Simulation summary

According to r2SCAN+rVV10 shifted to the HSE06 gap, Ba2CuAsO in P21/m has a refractive index at 32° from [001] at a wavelength of 589 nm of 3.23, an index of refraction at 14° to the a-axis for a wavelength of 589 nm of 3.25 and a refractive index n along [010] at λ = 589 nm of 3.83.
According to r²SCAN, Cr2Al in P-3m1 has a Bader partial charge averaged over Cr sites of -0.21 e and a Bader partial charge averaged over Al sites of 0.42 e.
At the r²SCAN level, YIr2Al10 in Cmcm shows an yttrium electric field gradient (Vzz) of 2.44 ×10²¹ V/m² and a ηQ(Y) of 0.66.
According to r²SCAN, Ba3Sr3Ag4 in Amm2 has an elastic shear modulus of 10.3 GPa, a Young modulus of 26.7 GPa, a Poisson's ratio ν of 0.30, a calculated density of 4.89 g/cc, a K of 21.7 GPa and a universal elastic anisotropy index of 0.46.
At the r²SCAN level, NaAlSn2F8 in P-1 shows a formation enthalpy of -3.0 eV per atom.
According to r²SCAN, Ca2PtIrN2 in Pmmm has an Ir–N nearest-neighbor distance of 1.86 Å, a Pt–N nearest-neighbor distance of 1.89 Å and a Ca–N nearest-neighbor distance of 2.59 Å.
According to r2SCAN with spin–orbit coupling, Ba2SrSb2 in P21/c has a spin-orbit-induced spin splitting in the valence band of 0.00 meV, an α (VB spin splitting) of 0.00 eV Å, a conduction band spin-splitting energy of 0.00 meV and a conduction band spin splitting parameter αc of 0.00 eV Å.
According to r2SCAN+rVV10 shifted to the HSE06 gap, C4H4Br2O4 in P21/c has a refractive index n along [010] at λ = 589 nm of 1.65, a refractive index at 3° from [001] at a wavelength of 589 nm of 1.72 and a refractive index at 589 nm nearly normal to the bc plane of 1.80.
At the r2SCAN+rVV10 level, TlInP2Se6 in P-1 shows a P–Se nearest-neighbor distance of 2.14 Å, an In–Se nearest-neighbor distance of 2.71 Å and a Tl–Se nearest-neighbor distance of 3.21 Å.
At the r²SCAN level, Ca3Au4In2 in C2/m shows a density of states at the Fermi level of 0.52 per eV per atom.
At the r2SCAN+rVV10 level, AgAuTe2 in C2/m shows a ρ × λ (worst axis) of 34.7 ×10⁻¹⁶ Ω m².
At the r²SCAN level, Hf2PN in P63/mmc shows a nitrogen electric field gradient (Vzz) of -0.25 ×10²¹ V/m², a ηQ(N) of 0.00, a magnitude of the N quadrupole coupling constant of 0.122 MHz and a N NQR frequency ν_NQR (highest line) of 0.092 MHz.
According to r²SCAN, YSiB in P-6m2 has an interband ε2 at 3 eV of 11 and an interband ε2 at 5 eV of 11.
At the r²SCAN level, Ba2Mg12Au7 in P-6 shows a Bader partial charge averaged over Ba sites of 1.21 e, a Bader partial charge averaged over Mg sites of 1.47 e and a Bader partial charge averaged over Au sites of -2.86 e.
At the r2SCAN+U level, LiAg2PuO4 in P2/m shows a mean Li Bader volume of 3.2 Å³, a mean Ag Bader volume of 20.9 Å³, a mean Pu Bader volume of 15.0 Å³ and a mean O Bader volume of 13.8 Å³.
According to r²SCAN, La3RhCu in P21/c has a PDOS(EF) of lanthanum 5d orbitals per eV per atom of La of 0.96, a PDOS(EF) of lanthanum 4f orbitals per eV per atom of La of 0.092, a PDOS(EF) of rhodium 4d orbitals per eV per atom of Rh of 0.18 and a PDOS(EF) of copper 3d orbitals per eV per atom of Cu of 0.070.
At the r²SCAN level, CsNdP4O12 in P21 shows a P–O nearest-neighbor distance of 1.47 Å, a Nd–O nearest-neighbor distance of 2.38 Å and a Cs–O nearest-neighbor distance of 3.03 Å.
According to r²SCAN, Zn3SnF8 in Cm has a formation enthalpy of -2.4 eV per atom.
According to r²SCAN, MnAu6Al in I4/mmm has an ε1 at 633 nm of -10 and a dielectric loss factor ε″ at 633 nm wavelength of 12.
According to r2SCAN+rVV10, CsLaTeBr2 in Cmcm has a density-of-states mass of conduction electrons of 1.1 m₀, an effective density of states in the conduction band at 300 K of 3.1e+19 per cm³, a spacing of the two lowest CBs of 1.50 eV, a hole effective mass mh* of 11 m₀, a hole density-of-states effective mass of 12 m₀ and an effective DOS Nv (T = 300 K) of 9.9e+20 per cm³.
At the r²SCAN level, KNa2ZnF6 in P21/c shows a magnetic moment of 0.1 μ_B/atom.
At the r2SCAN+rVV10 level, C6H16B10 in P-1 shows a calculated Eg of 4.5 eV.
At the r²SCAN level, Pt5Ga2Al in Pbam shows an interband ε2 at 3 eV of 13 and an interband ε2 at 5 eV of 7.6.
According to r²SCAN, Ca2Pt2Ga3Ge in Cm has an occupation n_5d per Pt atom of 9.0, a centre of gravity of the occupied Pt 5d states with respect to the Fermi energy of -3.70 eV, an occupation n_4s per Ga atom of 1.3, a centre of gravity of the occupied Ga 4s states with respect to the Fermi energy of -6.46 eV, an occupation n_4p per Ga atom of 2.4 and a centre of gravity of the occupied Ga 4p states with respect to the Fermi energy of -3.11 eV.
According to r2SCAN with spin–orbit coupling, C11H9ClN2O2 in P-1 has a spin-orbit-induced spin splitting in the valence band of 0.00 meV, an α (VB spin splitting) of 0.00 eV Å, a conduction band spin-splitting energy of 0.00 meV and a conduction band spin splitting parameter αc of 0.00 eV Å.
At the r2SCAN shifted to the HSE06 gap level, Li2CeAs2 in P-3m1 shows a refractive index extrapolated to infinite wavelength of 3.31, a high-frequency dielectric constant ε∞ of 11.0, a refractive index at 589 nm of 4.27, an optical anisotropy Δn in the long-wavelength limit of 0.470, an optical anisotropy Δn (589 nm) of 0.568 and a photon energy at which the direct absorption coefficient reaches 1 μm⁻¹ of 1.67 eV.
According to r²SCAN, PdAg2Bi in F-43m has a volume-normalised absorption cross-section of a small spherical particle in water over 400–700 nm of 15 μm²/μm³ and a volume-normalised absorption cross-section of a small spherical particle in water over 700–1350 nm of 4.8 μm²/μm³.
According to r2SCAN+rVV10, TlThBr5 in Immm has a formation enthalpy of -1.6 eV per atom.
According to r²SCAN, NaSb(SO4)2 in C2/m has an average electron effective mass of 1.70 m₀.
According to r²SCAN, HfPt2Zn3 in P6/mmm has a Bader partial charge averaged over Hf sites of 1.73 e, a Bader partial charge averaged over Pt sites of -1.23 e and a Bader partial charge averaged over Zn sites of 0.24 e.
At the r2SCAN+U level, CaFeF4 in C2/c shows an effective DOS Nv (T = 300 K) of 2.2e+21 per cm³, an energy offset ΔE to the next same-spin valence band of 0.00 eV and an energy spacing ΔE between the α- and β-spin valence-band tops of 1.83 eV.
At the r2SCAN+rVV10 level, Fr5Sb2Br12 in C2/m shows a cell volume per atom of 49 Å³ per atom.